bare hexagonal La2O3(0001), I atom (bonded to 3 La of the surface) of reacted SiH2I2 (split into H2ISi (on La and O) and I (on La)), coverage 0.83 per nm² / r2SCAN ΔSCF on r2SCAN+rVV10 geometries (remark: its lab check passed, but had no case like this; other products may be lower; a little less sure, as it converged slowly) / binding energy Eb of the iodine 3d5/2 level with respect to the vacuum level of the surface without adsorbates (calibrated to one measured line) 623.44 eV